Within PBEsol, LuRh2PtB (P4/mmm) is found to have an elastic constant C33 of 409.8 GPa, an elastic constant C44 of 63.82 GPa, a Poisson's ratio (Hill average) of 0.312, a longitudinal speed of sound in a polycrystal of 4.946 km/s, a transverse speed of sound in a polycrystal of 2.583 km/s and an elastic Debye temperature of 354.1 K.

Within HSE06, lanthanum dititanate (C2/m) is found to have an electron effective mass of 1.91 electron masses.

Co2NiIn3 (C2/m) was studied in LDA, where its density of states within about 0.2 eV of the Fermi level equals 0.671 states/eV per atom.

MgZn5S2Se4 (Cm) (-1.5% uniaxial strain along [001], other dimensions held) was studied in r2SCAN, where its lowest optical phonon at the zone centre (negative if imaginary) equals 49.05 cm⁻¹, its mean electronic relative permittivity equals 5.649 and its long-wavelength refractive index (mean over directions) equals 2.377.

Within PBEsol, Ni2Ir (P-6m2) is found to have a magnetic moment of 0.27 μB per atom.

TiO3 (Cmcm) was studied in rVV10 (remark: without LO-TO splitting), where its highest zone-center phonon equals 920 cm⁻¹.

Within PET-OMat-S (machine-learned potential), SrRh3Sn2 (P6mm) is found to have a bulk modulus of 106 GPa.

Al5P2AsN2 (I-4m2) (at 3 GPa) was studied in r2SCAN, where its lattice constant a equals 3.606 Å, its lattice constant c equals 24.12 Å, its density equals 3.176 g/cm³, its mean distance to the nearest neighbour equals 2.144 Å, its shortest distance from Al to its first shell of neighbours equals 1.956 Å and its longest distance from Al to its first shell of neighbours equals 2.361 Å.

Within PBEsol, Pb4GeSe3Te2 (R3m) (on the lattice of Pb4SnSe3Te2) is found to have a lowest optical phonon at the zone centre (negative if imaginary) of -67.26 cm⁻¹.

Within HSE06, YAgSeTe (R-3m) is found to have a formation energy of -1.27 eV per atom.

Ba2PbSrO4 (P4/mmm) was studied in TM (remark: doubtful: the cell and its end members may not have kept one structure), where its energy of mixing from Ba3SrO4 and Pb3SrO4 in the Pm-3m structure equals -15.23 meV/atom.

ordered In0.25Ga0.5Al0.25As0.5P0.5 (P2) was studied in PBEsol, where its volume equals 22.7 Å³ per atom.